Calculated properties

polar-face SiO2/4H-SiC structure with one Si atom near the interface replaced by Al, 1.3 Å into the amorphous SiO2 from interface 2, the C face, (000-1), of 4H-SiC against SiO2, at a site bonded to 1 C + 3 O / HSE06 hybrid DFT (remark: one site in one model) / M_tot (spin) for charge state -1: 0.00 μB / distance from the Al atom to its nearest bonded neighbor, O, in the -1 charge state: 1.696 Å / IAO-based partial atomic charge on Al at total charge -1: 1.24 e